Computed values

## gaseous LaBr3
PBE0-D3(BJ) results
La-Br bond distance, center to ligand: 2.726 Å
IAO net atomic charge on the central lanthanum atom: 1.11 e
QTAIM atomic charge q(La) at the central atom: 2.03 e

## MoP in P-6m2, free-standing 1.12 nm thick (10-10) film, 8 atomic layers, unlike faces with the top one P-terminated, 300 K, current along [0001]
PBEsol on rescaled r2SCAN geometries results
remark: not checked against measurements
ballistic conductance per unit width: 8.82 G₀/nm
ballistic conductance per unit area: 0.614 ×10¹⁵ S/m²
per-area ballistic conductance ratio (G/A)/(G/A)_bulk: 0.809
σ/σ_bulk in the constant relaxation time approximation with τ = τ_bulk: 0.447

## clean Cu(111), reaction iPrOH → OiPr* + H* (by O-H scission; iPrOH = isopropanol), at a gas pressure of 10 Pa, in a 0.88 nm² simulation cell
transition-state theory on rev-vdW-DF2//r2SCAN+rVV10 results
remark: this method missed its lab check on sticking probabilities; assumes that the H is carried off
lg(r_net / s⁻¹) per site, competing pathways excluded, T = 150 °C: -4.8
lg(r_net / s⁻¹) per site, competing pathways excluded, T = 250 °C: -3.7
lg(r_net / s⁻¹) per site, competing pathways excluded, T = 350 °C: -3.0
lg(r_net / s⁻¹) per site, competing pathways excluded, T = 450 °C: -2.4

## conversion of adsorbed Mo(NH)Cl4 to adsorbed Mo(HCl)NCl3 on Mo/N-terminated β-Mo2N(001)
RPBE//rev-vdW-DF2 results
remark: this method puts whole depositions too far uphill
reaction energy at infinite separation of the adsorbed species: 1.41 eV

## a C vacancy near the interface of SiO2 on the polar faces of 4H-SiC, 6.4 Å into the 4H-SiC from interface 1, the Si face, (0001), of 4H-SiC against SiO2, at a site bonded to 4 Si
TASK results
remark: one site in one model; the same calculation in HSE06 missed its lab check
effective U for charge state +1: 0.08 eV
effective U for charge state 0: 1.06 eV
effective U for charge state -1: -0.05 eV

## adsorption layer of SiH3 on the (10-11) facet of hexagonal MoSi2 with silicon termination, cell cross-section 1.07 nm^2
r2SCAN+rVV10//rev-vdW-DF2 results
remark: not checked against measurements; at best metastable in rev-vdW-DF2
average formation energy per adsorbed species at 4.7 per square nanometre, relative to SiH4 and H2 in the gas phase: -0.60 eV
average formation energy per adsorbed species at 5.6 per square nanometre, relative to SiH4 and H2 in the gas phase: -0.54 eV
average formation energy per adsorbed species at 6.6 per square nanometre, relative to SiH4 and H2 in the gas phase: -0.44 eV

## La-substituted wurtzite AlN (8.33% cation-site substitution), (0001) layer biaxially strained by +1%, one quasi-random Al44La4N48 structure, one polar domain
DFT-r2SCAN results
remark: the same calculation in r2SCAN+rVV10 missed its lab check
effective d33 of a film clamped by its substrate, along the film normal: 5.22 pm/V

## aqueous-phase [Ga(HS)(H2O)5]2+, octahedral, singlet; ligand, in any protonation state: sulfide
ωB97M-V/SMD//B3LYP-D4 with 12 explicit outer waters results
intrinsic atomic orbital charge summed over the explicit outer waters: 0.74 e

## aqueous [Hf(CH3O3S)(OH)3(H2O)2] complex, distorted octahedral, singlet, ligand bound by 1 sulfuryl O; ligand, in any protonation state: methanesulfonate
ωB97M-V/SMD//B3LYP-D4 with no outer waters results
q_IAO(Hf): 1.72 e
intrinsic atomic orbital charge on the methanesulfonate ligand: -0.61 e
⟨q_IAO⟩ of the OH ligands: -0.46 e
IAO group charge averaged over the water ligands: 0.14 e
highest IAO charge on any H atom: 0.438 e

## amorphous Ga-Zn-O with Ga:Zn = 1:5, O vacancy (charge +1; the missing O was bonded to 2 Ga and 1 Zn; nearest metals Ga at 1.8 Å, Ga at 2.0 Å, Zn at 2.6 Å, Zn at 3.0 Å and Zn at 3.4 Å)
HSE06 on r2SCAN geometries results
remark: not checked against measurements; a learned potential made the glass; this form is never the stable one in HSE06
standard deviation σ of the entire In, Ga and H hyperfine pattern in ESR: 39.4 mT
standard deviation of the full EPR spectrum due to In, Ga and H hyperfine splittings excluding the largest-contributing nucleus: 22.7 mT
normalized participation ratio of the spin density (~150-atom cell): 0.059

## cleavage of the IrH–PF3 bond in gas-phase IrH(PF3)
ωB97M-V//ωB97X-D3(BJ) results
remark: not checked against measurements; unsure, as CCSD(T) disagrees; includes a large, rough spin-orbit shift
bond dissociation energy at 0 K: 2.03 eV

## bare Ru(0001) vs. a-TiO2 (4.1 OH/nm²), initial uptake of (2,4-dimethylpentadienyl)(ethylcyclopentadienyl)ruthenium with no inhibitor, 10 Pa precursor partial pressure
transition-state theory on rev-vdW-DF2//r2SCAN+rVV10 (no better than guessing on published processes) results
remark: this method missed its lab check on sticking probabilities; first steps on ideal surfaces, not a film's selectivity; one patch of a glass that a learned potential made; the limits are for a further step that takes 1 s or no time; this approach missed its lab check on selectivity; uptake on Ru(0001) may be too high; uptake on TiO2 may be too low
lower limit of the common logarithm of the Ru(0001)-to-TiO2 uptake-rate ratio at 150 °C: 2.2
upper end of the range of log10(rate on Ru(0001) / rate on TiO2) for uptake at 150 °C: 6.8

## amorphous Al2O3 with 7.2×10¹⁴ OH/cm², reaction Mo(cht)(CO)3 → Mo(cht)(CO)2* + CO (Mo(cht)(CO)3 = tricarbonyl(cycloheptatriene)molybdenum) at a full inhibitor layer of acetic acid (bound by AcOH + OH* → C2H3O2* + H2O; 5.4 per nm²), at a gas pressure of 10 Pa, in a 1.11 nm² simulation cell
transition-state theory on ωB97M-V//r2SCAN+rVV10 results
remark: not checked against measurements; a surface atom is drawn up, over an unknown barrier; from a constrained structure, not a true saddle; one patch of a glass that a learned potential made; the reference layer relaxed to a lower form; the slab has a lower form; with estimated vibrations
log10 of the surface reaction rate constant relative to the adsorbed state, k in s⁻¹, T = 250 °C: -21.3

## alpha-quartz silicon dioxide, chromium incorporated on the silicon sublattice, overall spin moment 1 μB when the defect charge is +1, 2 μB when it is 0
HISS results
remark: such values missed their lab check
emission linewidth at 0 K for electron capture by the +1 charge state: 0.73 eV

## 4H-polytype SiC(000-1) otherwise covered by H, reaction C2H5* → H* + C2H4(g) (β-hydride elimination; the group's β H atom goes to the C atom that bore the alkyl) at two neighbouring top atoms (C-C2H5 and C-H), periodic surface cell, 0.98 nm²
ωB97M-V//r2SCAN+rVV10 with a CCSD(T) cluster correction results
remark: not checked against measurements; a lower path may exist
activation energy: 4.37 eV
backward barrier from the adsorbed products: 3.68 eV

## cubic NiAl (nickel monoaluminide) in Pm-3m, freestanding (110) thin film (t = 1.82 nm), thickness 9 ML, temperature 300 K, current direction [001], resolved by atomic-sphere weights
DFT-r2SCAN results
fraction of the ballistic conductance carried by layer 1 from the top (Al/Ni): 12.7 %
fraction of the ballistic conductance carried by layer 2 from the top (Al/Ni): 10.7 %
fraction of the ballistic conductance carried by layer 3 from the top (Al/Ni): 11.3 %
fraction of the ballistic conductance carried by layer 4 from the top (Al/Ni): 10.5 %
fraction of the ballistic conductance carried by layer 5 from the top (Al/Ni): 9.5 %

## interstitial H atom near the interface of Al2O3 with Al0.25Ga0.75N(0001), amorphous Al2O3 side of interface 1, 2.4 Å in, Al0.25Ga0.75N Ga face (0001), bonds to 1 O when q = +1, to 3 Al when q = -1
TASK results
remark: one site in one model; its depth differs with its charge; the same calculation in HSE06 missed its lab check
effective U for charge state 0: -3.49 eV

## an O vacancy near the interface of monoclinic HfO2(001) on amorphous SiO2, 5.9 Å into the monoclinic HfO2 from interface 1, at a site bonded to 3 Hf
TASK results
remark: one site in one model; the same calculation in HSE06 missed its lab check
thermodynamic transition level ε(+2/+1) referenced to the valence band maximum of monoclinic HfO2: 3.26 eV
thermodynamic transition level ε(+1/0) referenced to the valence band maximum of monoclinic HfO2: 3.75 eV
thermodynamic transition level ε(0/-1) referenced to the valence band maximum of monoclinic HfO2: 5.12 eV
thermodynamic transition level ε(-1/-2) referenced to the valence band maximum of monoclinic HfO2: 5.19 eV

## Cu_2 on ML 1T-PtSe2, unreacted on the surface
HSE06+D3(BJ)//r2SCAN+rVV10 results
remark: the same calculation in r2SCAN+rVV10 missed its lab check
energy of the heaped or upright form less the flat-lying form: 0.49 eV

## cubic Ta (tantalum metal) in Im-3m, vanadium on a lattice site
DFT-r2SCAN results
remark: the same calculation in PBEsol missed its lab check
relaxation volume ΔV_rel: -3.3 Å^3
slope of the defect formation energy versus biaxial strain in the (110) plane (tensile positive): 40 meV/%
slope of defect formation energy vs. axial tensile strain, uniaxial stress in the [100] direction: 10 meV/%

## gas-phase reaction Ta(NEtMe)5 + HF → TaF(NEtMe)4 + HNEtMe
r2SCAN-D4//PBE0-D3(BJ) results
remark: not checked against measurements
ΔH_298K for the reaction: -125.4 kJ/mol

## gaseous Ru(CO)⁻, doublet, anion of: carbonylruthenium
ωB97X-D3(BJ) results
Hirshfeld charge q(Ru): -0.52 e
Hirshfeld fragment charge of CO: -0.48 e
Ru Hirshfeld spin population: 1.04
integrated spin density on the CO ligand (Hirshfeld partitioning): -0.04

## gas-phase reaction CoCp2 → Co + [CH]1[CH][CH][CH]([CH]2[CH][CH][CH][CH]2)[CH]1
PBE0-D3(BJ) results
remark: a ground state's spin is unsure; a bond opens before this saddle, over an unknown barrier
transition-state imaginary frequency, given as a positive number: 504 cm-1
shortest Co-C distance in the transition state (breaking bond): 2.266 Å
longest Co-C distance in the transition state (breaking bond): 2.595 Å
C–C separation in the transition state for the incipient bond: 1.948 Å

## bare β-Si3N4(0001), surface Si atom (bonded to 3 N, and to N of the adsorbate; 0.2 Å below the adsorbate-free surface's top heavy atom) beside intact adsorbed HNMe2, coverage 0.67 per nm²
HSE06 ΔSCF on r2SCAN+rVV10 geometries results
remark: its lab check passed, but had no case like this; the surface is metastable, as it has a lower form
Si 2p3/2 XPS binding energy referred to the vacuum level of the surface before adsorption and calibrated to a single measured peak: 106.90 eV
Si 2p3/2 core-level shift with respect to the substrate line: 0.09 eV